Task: estimate the r²SCAN+rVV10 result for Rb2Sn2O3 [I213].
Answer: density 4.81 g/cm³, energy above competing phases -54 meV/atom and cohesive energy 4.07 eV/atom

Task: estimate the r²SCAN+U result for Ba5AuV3O12 [P63/m].
Answer: density 5.35 g/cm³

Q: What does r²SCAN give for the BeGa2O4(100) surface [Pnma]?
A: The surface energy is 0.79 J/m².

Q: What does r²SCAN give for TmFe4Si2 [Pnnm]?
A: The shear modulus is 77 GPa and the Young's modulus is 196 GPa.

Task: estimate the r²SCAN+rVV10 result for Sr6Bi3O [Cmc21].
Answer: bulk modulus 27 GPa

Task: estimate the Boltzmann equation in PET-OMat, on a structure that the potential relaxed and DFT didn't result for NiPd4O5 [C2/c] (temperature: 300).
Answer: share of the lattice thermal conductivity that is tunnelling between modes at 300 K by the Boltzmann equation in a learned potential 1.27 %, share of the heat-carrying phonons' scattering that is by four-phonon collisions at 300 K by the Boltzmann equation in a learned potential 11.5 %, free path beyond which half of the heat is carried at 300 K by the Boltzmann equation in a learned potential 153.6 nm, lattice thermal conductivity along a at 300 K by the Boltzmann equation in a learned potential 40.52 W/(m K), lattice thermal conductivity along b at 300 K by the Boltzmann equation in a learned potential 38.05 W/(m K) and lattice thermal conductivity along c at 300 K by the Boltzmann equation in a learned potential 39.82 W/(m K)

Task: estimate the r²SCAN result for DyNiCuSi2 [I-4m2].
Answer: resistivity at 300 K 10.9 μΩ cm

Task: estimate the r²SCAN result for CsSr2LaNi8P8 [P4mm].
Answer: root-mean-square Fermi velocity 4.31 10⁵ m/s, plasma frequency along a 4.95 eV, plasma frequency along b 4.95 eV, plasma frequency along c 0.60 eV and ratio of the middle to the lowest plasma frequency 8.2

Q: What does r²SCAN give for Ti4VN5 [I4/m]?
A: The largest atomic moment is 1.43 μB, the magnetisation is 0.00 T, the size of the spin polarisation at Fermi level is 0.00 % and the lead of parallel spins over the best other order is -70 meV per magnetic atom.

Q: What does a fit to the RPA's screening (on r²SCAN's bands) give for CsLaIn4I8 [I-4]?
A: The inverse range of the screening is 1.13 Å⁻¹.

Q: What does HSE give for MnAl3Sb3Se [R3m]?
A: The theoretical least direct gap is 1.67 eV and the energy above competing phases is 27 meV/atom.

Task: estimate the r²SCAN, from the Fermi surface result for La5Ir3 [P4/ncc].
Answer: mean plasma frequency 1.74 eV

Task: estimate the r²SCAN result for the PbY4Si3O13(10-12) surface [P63] (remark: may be polar).
Answer: surface energy 1.34 J/m²

Task: estimate the HSE result for Na5Cu7O6 [Immm].
Answer: volume 15.0 Å³ per atom

Task: estimate the r²SCAN result for PaNiC2 [P4/nmm].
Answer: shear modulus 132 GPa and Young's modulus 335 GPa

Q: What does r²SCAN give for BaCu2S4 [P42/mnm]?
A: The volume is 22.0 Å³ per atom.

Q: What does Boltzmann equation in r²SCAN give for AlCr(BO3)2 [C2/m] (temperature: 300, grain: 20)?
A: The mean width of the phonons, as a share of their frequency, at 300 K by the Boltzmann equation in r2SCAN is 0.70 % and the share of the lattice thermal conductivity that is tunnelling between modes at 300 K by the Boltzmann equation in r2SCAN is 0.67 %.

Q: What does r²SCAN+rVV10 give for the (010) surface of GeSe [Cmc21]?
A: The surface energy is 0.28 J/m².

Q: What does r²SCAN give for PbCd2TiO6 [R3]?
A: The density is 7.42 g/cm³, the energy above competing phases is 33 meV/atom and the cohesive energy is 4.47 eV/atom.

Q: What does r²SCANh, of the electrons alone, at long wavelengths give for Cu3Ta7O19 [P63/m]?
A: The refractive index is 2.347 and the birefringence is 0.050.

Q: What does Monte Carlo on r²SCAN's valleys give for BeSiS3 [C2221] (bands: r2scan, direction: fastest, kelvin: 300, field: 20, length: 50)?
A: The maximum drift velocity of electrons is 1.19 10⁷ cm/s, the field at which electrons reach 90% of their maximum velocity is 120 kV/cm, the fall of the electrons' velocity between the field of its maximum and twice that field is 9 %, the drift velocity of electrons at 20 kV/cm is 0.47 10⁷ cm/s, the mean energy of electrons at 20 kV/cm is 0.059 eV and the mean velocity of electrons over their first 50 nm at 20 kV/cm is 0.41 10⁷ cm/s.

Task: estimate the r²SCAN result for Li4IrN2 [P63/mmc].
Answer: density 5.30 g/cm³, cohesive energy 3.62 eV/atom and states at Fermi level 0.284 per eV per atom

Task: estimate the r²SCAN result for ScNbO4 [P21212].
Answer: volume 11.7 Å³ per atom

Task: estimate the r²SCAN+U, quasi-harmonic to first order result for MgTi(BO3)2 [R-3].
Answer: mean linear thermal expansion at 300 K by r2SCAN+U 7.3 10⁻⁶/K, mean linear thermal expansion from 300 to 1000 K by r2SCAN+U 9.1 10⁻⁶/K, mean Grüneisen parameter at 300 K by r2SCAN+U 1.16 and thermal pressure coefficient at 300 K by r2SCAN+U 3.21 MPa/K